r2SCAN predicts that Ta5Ru (C2/m) has a real dielectric function ε_1(633 nm) of -0.72 and an Im(ε) at 633 nm of 28. r2SCAN+rVV10 gives CrTi2Se6 (C2/m) a ρλ along the worst axis of 103 ×10⁻¹⁶ Ω m² and a degree of transport spin polarisation of -9 %.